Calculated properties

Task: estimate the transition-state theory on rev-vdW-DF2//r²SCAN+rVV10 result for the reaction [C2H5O]* + HfCl4 → Cl* + [C2H5O]HfCl3 at a full inhibitor layer of ethanol (bound by EtOH → C2H5O* + ½ H2; 4.7 per nm²) on Cu (111), bare (cell footprint 1.48 nm², gas pressure set to 10 Pa) (remark: not checked against measurements; a lower path may exist; from a constrained structure, not a true saddle; the top may be a constrained point on the way into the layer; with estimated vibrations).
Answer: log10 of the net rate per site in s⁻¹, ignoring competing reactions (150 °C) -1.5, log10 of the net rate per site in s⁻¹, ignoring competing reactions (250 °C) -1.0 and log10 of the net rate per site in s⁻¹, ignoring competing reactions (350 °C) -0.7

Task: estimate the PBEsol + Boltzmann transport with a constant mean free path result for PdGa [P2₁3] (r2SCAN-relaxed structure) (remark: the same calculation in r2SCAN missed its lab check).
Answer: apparent carrier density from the size of the mean Hall coefficient at 295 K 0.993 ×10²² cm⁻³ and Hall mobility at 295 K per nm of mean free path 3.82 cm²/(V s)

Q: What does HSE06 ΔSCF on r²SCAN+rVV10 geometries give for a C atom (bonded to 3 F and I) of gaseous trifluoroiodomethane (CF3I) (isolated, in vacuum)?
A: The core-level C 1s binding energy (from the vacuum level, calibrated to one measured line) is 299.21 eV and the core-level C 1s binding-energy shift (relative to C bonded to 4 H in gaseous CH4) is 8.37 eV.

Task: estimate the r²SCAN+rVV10 result for one Xe atom in C₉₆H₅₄ model of a-C:H at 36 at% H (site of lowest insertion energy in one supercell, nearest atom of the unperturbed glass 2.94 Å from its center, tightest contact Xe–H 2.96 Å) (remark: not checked against measurements; the glass is a bond-switching model).
Answer: solution energy (from the free gas, negative if bound) -0.46 eV and zero-point correction to the solution energy 0.01 eV